Simulation summary

monoclinic Be1 Hg1 S2 Se2 Zn2 (P2) by MACE-MPA-0 (machine-learned potential) → volume 21.8 A^3/atom
Pb<sub>5</sub>C<sub>2</sub>Ge<sub>3</sub> (Cm) by SOGGA → volume 25.3 A^3/atom
HfMo<sub>5</sub> (P4/mmm) by GGA-PBEsol → volume 16.1 A^3/atom
InGa<sub>3</sub>P<sub>2</sub>Sb<sub>2</sub> (R3m) by PET-OMat-S (machine-learned potential) → volume 26.7 A^3/atom
PCl3 (P-1) by r2SCAN+rVV10 → volume 27.0 A^3/atom
MgV2Te4 (C2/m) by HISS → volume 26.7 A^3/atom
MgNbVO<sub>2</sub>F<sub>8</sub> (Cm), under uniaxial strain of +1.2% in the [100] direction by r2SCAN+rVV10 → volume 14.7 A^3/atom
V<sub>8</sub>Pd (I4/mmm), at 3 gigapascals by r2SCAN+SOC → volume 13.2 A^3/atom